crystal & system & method & remark & result \\
\hline
H-covered Si(001)-2×1, strained by +3.0% in its plane & reaction SiCl2(g) + H* → SiHCl2* (insertion in a surface bond) at a surface Si atom, 2.51 nm² cell & transition-state theory on RPBE//r²SCAN+rVV10 & not checked against measurements & common logarithm of the barrier-crossing frequency per free site, in s⁻¹, from the gas at 1 Torr and 400 °C -4.3; common logarithm of the barrier-crossing frequency per free site, in s⁻¹, from the gas at 1 Torr and 600 °C -2.9; common logarithm of the barrier-crossing frequency per free site, in s⁻¹, from the gas at 1 Torr and 800 °C -2.0; common logarithm of the barrier-crossing frequency per free site, in s⁻¹, from the gas at 1 Torr and 1000 °C -1.4 \\
α-cristobalite SiO$_{2}$(101) with a single-silanol density of 4.9 nm⁻² & reaction O-H* + NbCl5 → O-NbCl4* + HCl (first ligand exchange), in-plane supercell area of 1.63 nm² & transition-state theory on rev-vdW-DF2//r²SCAN+rVV10 & r2SCAN+rVV10 missed its lab check on barriers & common logarithm of the reaction rate in s⁻¹ per open site under 1 Torr of reactant gas at 100 °C 4.5; common logarithm of the reaction rate in s⁻¹ per open site under 1 Torr of reactant gas at 200 °C 3.5; common logarithm of the reaction rate in s⁻¹ per open site under 1 Torr of reactant gas at 300 °C 2.9; common logarithm of the reaction rate in s⁻¹ per open site under 1 Torr of reactant gas at 400 °C 2.4; common logarithm of the rate coefficient in s⁻¹ for reaction from the adsorbed state at T = 100 °C 5.8; common logarithm of the rate coefficient in s⁻¹ for reaction from the adsorbed state at T = 200 °C 7.2 \\